Computed values

Titanium replacing hafnium next to silicon replacing hafnium (TiHf–SiHf) in baddeleyite-type hafnium(IV) oxide (charge state 0) was studied in DFT-r2SCAN, where its Q_O (Bader, single atom at r = 1.3 Å from the defect centre) equals -1.50 e, its Q_O (Bader, single atom at r = 1.9 Å from the defect centre) equals -1.24 e, its Q_O (Bader, single atom at r = 2.1 Å from the defect centre) equals -1.47 e, its Q_O (Bader, single atom at r = 2.2 Å from the defect centre) equals -1.25 e, its Q_O (Bader, single atom at r = 2.6 Å from the defect centre) equals -1.33 e and its Q_O (Bader, single atom at r = 2.9 Å from the defect centre) equals -1.33 e.